First-principles data

- HfSnO<sub>4</sub> (P-42<sub>1</sub>m), temperature: 300: DFT-r2SCAN largest principal value of the r2SCAN BTE lattice thermal conductivity tensor at room temperature 25.54 W/(m·K), direction-averaged phonon thermal conductivity of the isotopically pure crystal at room temperature from the Boltzmann transport equation with r2SCAN 21.35 W/(m·K), four-phonon contribution to the total scattering rate of heat-carrying phonons at room temperature (BTE, r2SCAN) 3.9 %, mean free path above which phonons carry half of the heat at room temperature (Boltzmann transport, r²SCAN) 78.1 nm, κ<sub>L</sub> along a at room temperature (BTE, r2SCAN) 18.75 W/(m·K), b-axis lattice thermal conductivity at room temperature from the Boltzmann transport equation with r2SCAN 18.75 W/(m·K)
- AlHF<sub>2</sub> (C2/c), temperature: 300: DFT-r2SCAN largest principal value of the r2SCAN BTE lattice thermal conductivity tensor at room temperature 24.36 W/(m·K), direction-averaged phonon thermal conductivity of the isotopically pure crystal at room temperature from the Boltzmann transport equation with r2SCAN 20.97 W/(m·K), four-phonon contribution to the total scattering rate of heat-carrying phonons at room temperature (BTE, r2SCAN) 11.4 %, mean free path above which phonons carry half of the heat at room temperature (Boltzmann transport, r²SCAN) 14.2 nm, κ<sub>L</sub> along a at room temperature (BTE, r2SCAN) 20.42 W/(m·K), b-axis lattice thermal conductivity at room temperature from the Boltzmann transport equation with r2SCAN 19.01 W/(m·K)
- Ge<sub>3</sub>P<sub>4</sub> (Pnma), temperature: 300: DFT-r2SCAN largest principal value of the r2SCAN BTE lattice thermal conductivity tensor at room temperature 47.25 W/(m·K), direction-averaged phonon thermal conductivity of the isotopically pure crystal at room temperature from the Boltzmann transport equation with r2SCAN 23.66 W/(m·K), four-phonon contribution to the total scattering rate of heat-carrying phonons at room temperature (BTE, r2SCAN) 8.4 %, mean free path above which phonons carry half of the heat at room temperature (Boltzmann transport, r²SCAN) 128.2 nm, κ<sub>L</sub> along a at room temperature (BTE, r2SCAN) 3.84 W/(m·K), b-axis lattice thermal conductivity at room temperature from the Boltzmann transport equation with r2SCAN 10.49 W/(m·K)
- HgZn<sub>2</sub>Be<sub>7</sub>Te<sub>10</sub> (C2): r2SCAN+rVV10 largest principal value of the r2SCAN BTE lattice thermal conductivity tensor at room temperature 6.43 W/(m·K)